Computed values

When Bi on Zr's site in monoclinic ZrO2 in P21/c (charge 0, spin 1/2, about C1 symmetry, nucleus: Zr with 7 O at 2.05 to 2.28 Å, 3.95 Å from the atom with the most spin) is calculated with HSE (remark: this charge is never the stable one; the isotropic part lacks core polarization), the ⁹¹Zr anisotropic hyperfine coupling constant b (A∥ = a + 2b) is -1.34 MHz.